formula	case	method	remark	result
interstitial H near the interface of Al2O3 on As-terminated In0.5Ga0.5As(001)	9.2 Å into the In0.5Ga0.5As from interface 1, the upper As-terminated (001) face of In0.5Ga0.5As against Al2O3, bonded to 1 As + 1 In at charge +1, bonded to 1 Ga at charge -1	hybrid DFT (HSE06)	one site in one model	net spin moment (charge state +1) 0.00 μB; length of the H atom's shortest bond, to As (charge state +1) 1.528 Å; intrinsic atomic orbital (IAO) charge of the H atom (charge state +1) -0.04 e
Ga vacancy with added H near the interface of amorphous SiO2 on amorphous InGaZnO4 (model 2)	2.4 Å into the amorphous InGaZnO4 from interface 1	hybrid DFT (HSE06)	one site in one model	net spin moment (charge state +2) 2 μB; length of the H atom's shortest bond, to O (charge state +2) 0.981 Å; intrinsic atomic orbital (IAO) charge of the H atom (charge state +2) 0.39 e; largest Hirshfeld spin of one atom, on O (charge state +2) 1.00 μB
antimony replacing a dangling-bond silicon atom back-bonded to three oxygen atoms close to the interface of SiO2 with the polar surfaces of 4H-SiC	4.6 Å into the amorphous SiO2 from interface 1, the Si face, (0001), of 4H-SiC against SiO2	hybrid DFT (HSE06)	one site in one model	net spin moment (charge state 0) 0.00 μB; length of the Sb atom's shortest bond, to O (charge state 0) 1.936 Å; intrinsic atomic orbital (IAO) charge of the Sb atom (charge state 0) 1.55 e
interstitial H near the interface of Al2O3 on Al0.25Ga0.75N(0001)	1.2 Å into the amorphous Al2O3 from interface 1, the Ga face, (0001), of Al0.25Ga0.75N against Al2O3, bonded to 1 O at charge +1, bonded to 1 Al at charge -1	hybrid DFT (HSE06)	one site in one model; its depth differs with its charge	net spin moment (charge state -1) 0.00 μB; length of the H atom's shortest bond, to Al (charge state -1) 1.612 Å; intrinsic atomic orbital (IAO) charge of the H atom (charge state -1) -0.27 e
O vacancy with added NH near the a-HfO2/a-InGaZn4O7 interface	0.2 Å into the amorphous HfO2 from interface 1	hybrid DFT (HSE06)	one site in one model	net spin moment (charge state 0) 0.00 μB
an N dangling bond (backed by three Ga) with added H near the interface of Al2O3 on GaN(0001)	1.2 Å into the GaN from interface 2, the N face, (000-1), of GaN against Al2O3	hybrid DFT (HSE06)	one site in one model	net spin moment (charge state 0) 0.00 μB
near-interface O vacancy with 2 N substituted for 2 O beside it, for amorphous Al2O3 on amorphous InGaZnO4	5.1 Å into the amorphous Al2O3 from interface 1	hybrid DFT (HSE06)	one site in one model	net spin moment (charge state +3) 1 μB; largest Hirshfeld spin of one atom, on N (charge state +3) 0.67 μB
a vacancy of Se beside a vacancy of Se across the layer in free-standing monolayer 1T-PtSe2	-	hybrid DFT (HSE06)	such sites, shapes and spins missed their lab check	net spin moment (charge +2) 0.0 μB; net spin moment (charge +1) 1 μB; net spin moment (charge -1) 1 μB
V atom occupying the molybdenum site next to adsorbed atomic hydrogen in a single 2H-MoSe2 layer in vacuum	-	hybrid DFT (HSE06)	the same atoms are lower as another defect; such sites, shapes and spins missed their lab check	net spin moment (charge +1) 1 μB; distance from the V atom to its nearest neighbour, Se (charge +1) 2.44 Å; Bader charge of the V atom (charge +1) 1.29 e; distance from the H atom to its nearest neighbour, Se (charge +1) 1.48 Å; height of the H atom above the sheet's outer atomic plane (charge +1) 1.29 Å; Bader charge of the H atom (charge +1) -0.01 e
O-vacancy defect near the interface between SiO2 and Si(111)	3.8 Å into the amorphous SiO2 from interface 2, at a site bonded to 2 Si	hybrid DFT (HSE06)	one site in one model	net spin moment (charge state +1) 1 μB; shortest distance across the vacancy, Si-Si (charge state +1) 4.42 Å; largest Hirshfeld spin of one atom, on Si (charge state +1) 0.69 μB
Si dangling bond (backed by one Ge, one O and one Si) with added O near the interface of HfO2/SiO2 on Si0.75Ge0.25(001) strained to Si	0.6 Å into the Si0.75Ge0.25 from interface 1, the upper (001) face of Si0.75Ge0.25 against SiO2	hybrid DFT (HSE06)	one site in one model; the passivant also bonds to other atoms; the defect moves or rebonds away from this site	net spin moment (charge state +1) 0.00 μB; length of the O atom's shortest bond, to Si (charge state +1) 1.59 Å; intrinsic atomic orbital (IAO) charge of the O atom (charge state +1) -0.85 e
an adatom of Na on free-standing monolayer 1T-HfS2	-	hybrid DFT (HSE06)	a carrier spreads over the cell; such sites, shapes and spins missed their lab check	net spin moment (charge 0) 1 μB; distance from the Na atom to its nearest neighbour, S (charge 0) 2.76 Å; height of the Na atom above the sheet's outer atomic plane (charge 0) 1.81 Å; Bader charge of the Na atom (charge 0) 0.90 e
free-standing monolayer h-BN with a divacancy	in a periodic sheet of 70 atoms	r2SCAN+rVV10	-	net spin moment 0.00 μB; radius of the widest straight channel through the sheet (to the nuclei) 1.80 Å; out-of-plane buckling 0.03 Å; largest displacement of an atom as the defect relaxes 0.34 Å
Se vacancy in freestanding monolayer GaSe	-	hybrid DFT (HSE06)	such sites, shapes and spins missed their lab check	net spin moment (charge +2) 0.0 μB; net spin moment (charge +1) 1 μB; net spin moment (charge 0) 0.0 μB; net spin moment (charge -1) 1 μB; net spin moment (charge -2) 0.0 μB
one O2 molecule on free-standing graphene with a six-atom hole (one ring) whose 6 rim atoms are replaced by O	in its physisorption well on the way out	HSE06-D3(BJ) on r2SCAN+rVV10 geometries	-	net spin moment 2 μB
Si dangling bond (backed by three N) near the interface of SiO2 on Si3N4	6.8 Å into the amorphous Si3N4 from interface 1	hybrid DFT (HSE06)	one site in one model	net spin moment (charge state -1) 0.00 μB; length of the Si atom's shortest bond, to N (charge state -1) 1.832 Å; intrinsic atomic orbital (IAO) charge of the Si atom (charge state -1) 0.62 e
H_i point defect near the interface of a-HfO2 on a-Al2O3	4.5 Å into the amorphous HfO2 from interface 2, bonded to 1 O at charge +1, bonded to 2 Hf at charge -1	hybrid DFT (HSE06)	one site in one model	net spin moment (charge state +1) 0.00 μB; length of the H atom's shortest bond, to O (charge state +1) 0.999 Å; intrinsic atomic orbital (IAO) charge of the H atom (charge state +1) 0.37 e
an O vacancy near the interface of Si4O5N2 on Si(001)	2.7 Å into the amorphous Si4O5N2 from interface 2, at a site bonded to 2 Si	hybrid DFT (HSE06)	one site in one model	net spin moment (charge state 0) 0.00 μB; shortest distance across the vacancy, Si-Si (charge state 0) 2.55 Å
near-interface O vacancy with 2 N substituted for 2 O beside it, for amorphous HfO2 on amorphous In2O3	2.4 Å into the amorphous In2O3 from interface 1	hybrid DFT (HSE06)	one site in one model	net spin moment (charge state +4) 2 μB; largest Hirshfeld spin of one atom, on N (charge state +4) 0.96 μB
N vacancy in the interfacial region of pseudomorphic Al0.25Ga0.75N on GaN(0001)	1.6 Å into the Al0.25Ga0.75N from interface 2, the N face, (000-1), of GaN against Al0.25Ga0.75N, at a site bonded to 1 Al + 3 Ga	hybrid DFT (HSE06)	one site in one model	net spin moment (charge state +2) 1 μB; shortest distance across the vacancy, Ga-Ga (charge state +2) 3.53 Å; largest Hirshfeld spin of one atom, on Ga (charge state +2) 0.16 μB
Nb_W + H adatom pair in a suspended 2H-WS2 monolayer	-	hybrid DFT (HSE06)	the same atoms are lower as another defect; such sites, shapes and spins missed their lab check	net spin moment (charge 0) 0.0 μB; distance from the Nb atom to its nearest neighbour, S (charge 0) 2.43 Å; Bader charge of the Nb atom (charge 0) 1.65 e; distance from the H atom to its nearest neighbour, S (charge 0) 1.35 Å; height of the H atom above the sheet's outer atomic plane (charge 0) 1.25 Å; Bader charge of the H atom (charge 0) 0.08 e
In-for-Te substitution in a freestanding 2H-phase MoTe2 monolayer	-	hybrid DFT (HSE06)	such sites, shapes and spins missed their lab check	net spin moment (charge +1) 0.0 μB; distance from the In atom to its nearest neighbour, Mo (charge +1) 3.52 Å; Bader charge of the In atom (charge +1) 0.47 e; net spin moment (charge 0) 3 μB; distance from the In atom to its nearest neighbour, Mo (charge 0) 2.95 Å; Bader charge of the In atom (charge 0) 0.35 e
V_O defect in the interface region of a-Al2O3 on a-In3GaZn2O8	6.8 Å into the amorphous In3GaZn2O8 from interface 1, at a site bonded to 1 Ga + 1 In + 2 Zn	hybrid DFT (HSE06)	one site in one model	net spin moment (charge state +1) 1 μB; shortest distance across the vacancy, Zn-Zn (charge state +1) 2.71 Å; largest Hirshfeld spin of one atom, on Zn (charge state +1) 0.31 μB
HfO2 over a SiO2 interfacial layer on Si(110)	Si dangling bond (backed by three Si, a centre of the Pb family) near the interface, 0.8 Å into the Si from interface 1, the upper (110) face of Si against SiO2	hybrid DFT (HSE06)	one site in one model	net spin moment (charge state -1) 0.00 μB; length of the Si atom's shortest bond, to Si (charge state -1) 2.334 Å; intrinsic atomic orbital (IAO) charge of the Si atom (charge state -1) -0.34 e